First-principles data

[PET-OMAD-S (machine-learned potential)] ordered Ta2V3Ge0.5Si0.5 in P-3m1, trigonal: elastic constant C44 = 81.77 GPa, Poisson's ratio (Hill average) = 0.319, longitudinal speed of sound in a polycrystal = 5.194 km/s, transverse speed of sound in a polycrystal = 2.677 km/s, elastic Debye temperature = 366.6 K
[PET-OMAD-S (machine-learned potential)] Ba2Ag4Sn3P in P-4m2, tetragonal: elastic constant C44 = 5.56 GPa, Poisson's ratio (Hill average) = 0.412, longitudinal speed of sound in a polycrystal = 3.193 km/s, transverse speed of sound in a polycrystal = 1.234 km/s, elastic Debye temperature = 143.1 K
[SevenNet-l3i5 (machine-learned potential)] InGa5AsSb5 in P3m1: elastic constant C44 = 15.83 GPa, Poisson's ratio (Hill average) = 0.247, Vickers hardness (empirical estimate) = 2.675 GPa, longitudinal speed of sound in a polycrystal = 3.130 km/s, transverse speed of sound in a polycrystal = 1.815 km/s, elastic Debye temperature = 194.0 K
[PET-OMat-S (machine-learned potential)] Mg2RhAl3 in R-3m, rhombohedral, under an applied pressure of 10 GPa: elastic constant C44 = 77.80 GPa, Poisson's ratio (Hill average) = 0.268, longitudinal speed of sound in a polycrystal = 7.598 km/s, transverse speed of sound in a polycrystal = 4.277 km/s, elastic Debye temperature = 568.3 K
[MACE-MPA-0 (machine-learned potential)] In7PAs6 in R3m, rhombohedral: elastic constant C44 = 18.56 GPa, Poisson's ratio (Hill average) = 0.327, Vickers hardness (empirical estimate) = 3.248 GPa, longitudinal speed of sound in a polycrystal = 4.004 km/s, transverse speed of sound in a polycrystal = 2.032 km/s, elastic Debye temperature = 220.1 K
[r2SCAN] Hf2Co6C in Fm-3m, cubic: elastic constant C44 = 132.4 GPa, largest spin moment on one atom = 0.459 μB, Poisson's ratio (Hill average) = 0.288, longitudinal speed of sound in a polycrystal = 5.721 km/s, transverse speed of sound in a polycrystal = 3.121 km/s, elastic Debye temperature = 460.1 K
[PBEsol+SOC] LaAgZn2 in Fm-3m: elastic constant C44 = 16.88 GPa, Poisson's ratio (Hill average) = 0.388, longitudinal speed of sound in a polycrystal = 3.532 km/s, transverse speed of sound in a polycrystal = 1.513 km/s, elastic Debye temperature = 187.9 K
[PET-OMat-S (machine-learned potential)] Ni2CoIn2 in P3m1, trigonal: elastic constant C44 = 27.64 GPa, Poisson's ratio (Hill average) = 0.389, longitudinal speed of sound in a polycrystal = 4.101 km/s, transverse speed of sound in a polycrystal = 1.745 km/s, elastic Debye temperature = 232.9 K
[MACE-MPA-0 (machine-learned potential)] Fe3Cu2 in R-3m, rhombohedral (remark: not the ground state): elastic constant C44 = 28.77 GPa, Poisson's ratio (Hill average) = 0.397, longitudinal speed of sound in a polycrystal = 4.246 km/s, transverse speed of sound in a polycrystal = 1.758 km/s, elastic Debye temperature = 259.7 K
[PET-OMat-S (machine-learned potential)] GeSi8C in R3m, rhombohedral: elastic constant C44 = 55.74 GPa, Poisson's ratio (Hill average) = 0.239, Vickers hardness (empirical estimate) = 8.590 GPa, longitudinal speed of sound in a polycrystal = 7.754 km/s, transverse speed of sound in a polycrystal = 4.542 km/s, elastic Debye temperature = 565.6 K
[PET-MAD-S 1.6 (machine-learned potential)] CuInBr4 in I-4, tetragonal: elastic constant C44 = 10.39 GPa, Poisson's ratio (Hill average) = 0.257, longitudinal speed of sound in a polycrystal = 2.027 km/s, transverse speed of sound in a polycrystal = 1.159 km/s, elastic Debye temperature = 121.4 K
[PET-OMat-S (machine-learned potential)] CrMg2AuN in P4/mmm (remark: not the ground state): elastic constant C44 = 67.40 GPa, Poisson's ratio (Hill average) = 0.241, longitudinal speed of sound in a polycrystal = 4.660 km/s, transverse speed of sound in a polycrystal = 2.721 km/s, elastic Debye temperature = 368.6 K